Calculated properties

## orthorhombic TaW₂ [Fmmm, no. 69], neutral point defect W_Ta, Ta-rich limit, 36-atom supercell under -1.2% (001) biaxial strain ({110} of the parent cubic lattice)
DFT (r2SCAN) results
remark: doubtful: it includes the strain energy of another functional's geometry
ΔEf: 0.0 eV

## tetragonal K₂TaNbO₆ [P4/mmm, no. 123], neutral point defect Va_K, 30 atoms per supercell, pure elements as reference
DFT (r2SCAN) results
remark: doubtful: it includes the strain energy of another functional's geometry
ΔEf: 5.0 eV

## rock salt TaC [Fm3̄m, no. 225], neutral point defect Va_Ta, 32-atom host supercell, Ta-rich regime
DFT (r2SCAN) results
remark: doubtful
ΔEf: 4.0 eV

## W2SSeTe2 [P3m1], neutral H interstitial, 24-atom cell, from the pure elements
r2SCAN+rVV10 results
ΔEf: 1.3 eV

## LuGa3 [Pm-3m], neutral Ga vacancy, 32-atom cell, Lu-rich
PBEsol+D3(BJ) results
remark: doubtful: it includes the strain energy of another functional's geometry
ΔEf: 0.9 eV

## B2 NiGa [Pm3̄m, no. 221], neutral point defect Va_Ga, 32-atom host supercell, Ga-rich regime
BLYP results
remark: doubtful: it includes the strain energy of another functional's geometry
ΔEf: 0.1 eV

## rhombohedral Ga₃AlP₃As [R3m, no. 160], neutral point defect Va_Ga (site 3 of 3), 32 atoms per supercell, pure elements as reference
revPBE results
remark: doubtful: it includes the strain energy of another functional's geometry
ΔEf: 4.0 eV

## Sb4S3Te3, neutral Te vacancy (6-fold site) in a sheet, 20-atom cell, from the pure elements
DFT (PBE) results
ΔEf: 1.1 eV

## monoclinic InGaP₂ [Pm, no. 6], neutral point defect Va_In (site 2 of 3), 24 atoms per supercell, pure elements as reference
DFT (PBEsol) results
remark: doubtful
ΔEf: 3.7 eV

## monoclinic HfZr₄C₂N₃ [Cm, no. 8], neutral point defect Va_Zr (site 2 of 4), 30 atoms per supercell, pure elements as reference
PET-OMat-S (machine-learned potential) results
ΔEf: 3.6 eV

## MgZn3O4 [P3m1], neutral O vacancy (site 4 of 4), 32-atom cell, from the pure elements
SevenNet-l3i5 (machine-learned potential) results
ΔEf: 4.2 eV

## orthorhombic IrAgSi₂ [Pmn2₁, no. 31], neutral point defect Siᵢ, 32 atoms per supercell, pure elements as reference
DFT (PBEsol) results
ΔEf: 1.3 eV